Computed values

1. melilite-type ZnBa2Ge2O7, Ni substitutional on Zn (Ni_{Zn}), at the allowed chemical potentials that minimize its formation energy: r²SCAN with HSE06 band edges defect formation energy at the valence band maximum (q = +2) -1.64 eV, defect formation energy at the valence band maximum (q = +1) -1.59 eV, defect formation energy at the valence band maximum (q = 0) 0.45 eV, defect formation energy at the valence band maximum (q = -1) 5.38 eV, defect formation energy at the valence band maximum (q = -2) 10.44 eV
2. AlBa3O5(110) surface (No. 140), Ba termination above Ba2O2 and, on the other side, 2 O termination above Ba2Al2O4: r²SCAN mean surface energy γ 0.74 J m-2, mean tensile surface stress averaged over in-plane directions 0.0 N/m
3. Ga2Cu2Se3S(110) surface (No. 5), Cu termination above Se, from the bulk band edges: HSE E_vac − E_VBM 5.65 eV
4. RbCs2Ge2Br7 (No. 12), Ba substitutional on Cs (Ba_{Cs}): r²SCAN+rVV10 with HSE06 band edges (remark: further charges may be stable) (+/0) CTL above the VBM 1.43 eV, donor ionization energy (+/0) 0.34 eV
5. IOF3(001) surface (No. 19), F termination above F and I: r²SCAN+rVV10 Δz of surface F (positive away from the slab center) 0.01 angstrom
6. In2Sr6N(100) surface (No. 225), Sr4N termination above Sr and, on the other side, Sr termination above 2 In: r²SCAN mean surface energy γ 0.51 J m-2, mean tensile surface stress averaged over in-plane directions 0.1 N/m
7. D019 Mn3Ga (P63/mmc), (10-11) surface, ending in 2 Mn over MnGa: r²SCAN Δz of surface Mn (positive away from the slab center) -0.12 angstrom
8. CdSb2(010) surface (No. 33), Cd termination above Sb and Sb: r²SCAN+rVV10 directionally averaged tensile surface stress 0.2 N/m
9. Cu2Ba2O5(011) surface (No. 33), Ba termination above O, from the bulk band edges: HSE electron affinity 1.93 eV
10. BaZn(CO3)2 (R-3), (01-12) surface, ending in O over C, O, O and BaZn, from the bulk band edges: HSE electron affinity 2.49 eV
11. C16H20CuMo6N6O22 (No. 2): HSE calculated 1L band gap 3.54 eV
12. Cr5Se8(20-1) surface (No. 12), Cr termination above 3 Se: r²SCAN work function 4.16 eV
13. Ba2CuO6H6(010) surface (No. 14), H termination above half a layer of O4H2 and BaH, from the bulk band edges: r²SCAN electron affinity 2.70 eV
14. Al3LiCs2F12 (No. 166), F interstitial (F_{i}): HSE (+/0) CTL above the VBM 1.48 eV, donor ionization energy (+/0) 8.13 eV, acceptor ionization energy (0/-) 2.77 eV, (0/-) CTL below the CBM 6.84 eV
15. SrGe2P2 (No. 105), missing Sr atom (v_{Sr}), at (0, 0, 0), Wyckoff 2a: r²SCAN with HSE06 band edges acceptor ionization energy (0/-) 0.01 eV, (0/-) CTL below the CBM 1.11 eV, (-/2-) CTL above the VBM 0.05 eV, (-/2-) CTL below the CBM 1.07 eV
16. KSmS2 (R-3m), (10-11) surface, ending in half a plane of K over S, from the bulk band edges: HSE (remark: 4f levels left out) electron affinity 2.06 eV
17. NaBaPdH3 (P63/mmc), Na vacancy: r²SCAN with HSE06 band edges ZPL position for electron capture by a center of charge 0 1.66 eV, Franck–Condon relaxation energy on electron trapping by the 0 charge state 0.52 eV, mean phonon energy ħω for electron capture at q = 0 65 meV, configuration-coordinate crossing-point barrier for electron capture by the 0 charge state 0.63 eV, PL peak position for radiative electron capture by the 0 charge state 1.14 eV, 300 K emission peak width (FWHM) for capture of a CBM electron by the 0 charge state 0.47 eV
18. (LaxBi1−x)2Sn2O7 (x = 0.1) (No. 227), random alloy: HSE (remark: The cell didn't keep the structure that is given, since the atoms of one kind of site moved 0.35 Å together, so its values are those of a distorted form) calculated band gap including spin-orbit coupling 3.60 eV, calculated minimum vertical gap between the valence and conduction bands 4.50 eV
19. AuAgTeSe3 (No. 11), Cl substitutional on Se (Cl_{Se}), Wyck. 2e, frac. coords [0.4, 0.25, 0.35]: HSE (remark: further charges may be stable) (+/0) CTL above the VBM 0.20 eV, donor ionization energy (+/0) 0.02 eV
20. Bi2S6O21 (P-1), (10-1) surface, ending in O over O (out of S2O2), O, O, S2O (out of S2O2) and 2 O, from the bulk band edges: HSE electron affinity 3.73 eV
21. orthorhombic Ca3AsN: r²SCAN with HSE06 band edges n-type doping limit below the CBM -0.50 eV
22. ordered ScSe0.5S0.5(10-11) surface (No. 160), Se termination above Sc and, on the other side, S termination above Sc: r²SCAN mean surface energy γ 1.06 J m-2, mean tensile surface stress averaged over in-plane directions 0.6 N/m
23. Au11Mn3(001) surface (No. 12), Au termination above Au, Mn, Au, Au, Au, Au, Mn, Au, Au, Au and Mn: r²SCAN work function 4.85 eV
24. 4H-SnS2, P substitutional on S (P_{S}), at (0, 0, 0.12), Wyckoff 2a: r²SCAN+rVV10 with HSE06 band edges (remark: further charges may be stable) full width at half maximum of the emission band at 300 K for hole capture at charge -1 0.34 eV
25. InScS2 (No. 166), Zr substitutional on Sc (Zr_{Sc}), at the allowed chemical potentials that minimize its formation energy: r²SCAN with HSE06 band edges formation energy ΔE_f with the Fermi level at the center of the bandgap -0.13 eV
26. WSc6O12 (No. 148), Cl substitutional on O (Cl_{O}), 18f (0.02, 0.18, 0.88): HSE (remark: further charges may be stable) (+/0) CTL above the VBM 3.77 eV, donor ionization energy (+/0) 0.89 eV
27. Sr2GeSe4 (Ama2), Se on Ge's site: r²SCAN+rVV10 with HSE06 band edges (-/2-) CTL above the VBM 1.87 eV, (-/2-) CTL below the CBM 0.83 eV
28. NbTi3N4 (No. 221), neutral missing Nb atom (v_{Nb}), Nb-rich limit: r²SCAN formation enthalpy 1.28 eV
29. double perovskite ReMnSr2O6(001) surface, Sr2O2 termination above 2 O: r²SCAN work function 1.64 eV
30. chalcopyrite ZnSiAs2 (I-42d), Al on Zn's site: r²SCAN with HSE06 band edges (+/0) CTL above the VBM 1.74 eV, donor ionization energy (+/0) 0.03 eV
31. hafnon (HfSiO4), Al-P pair (Al_{Si}–P_{Si}): PBE0 (+/0) CTL above the VBM 0.80 eV
32. In3SbTe2 (Immm), (011) surface, ending in half a plane of In over Te, In and Sb: r²SCAN+rVV10 Δz of surface In (positive away from the slab center) -0.05 angstrom